Crystal, Symmetry, Case, Theory, Density of states within about 0.2 eV of the Fermi level [states/eV per atom]
Ti2PtSe6 (titanium platinum selenide), C2/m, at a pressure of 1.5 GPa, DFT-LDA, 0.267
Ti6CoS2, P-62m, +5.4% shear strain between [0001] and [1-100], r2SCAN-L, 0.672
Hf5Si2N3, R-3m, on the lattice of Hf5Al2N3, DFT (PBEsol), 0.311
Cu2Zn3Ga3 intermetallic, R32, -, DFT (PBEsol), 0.185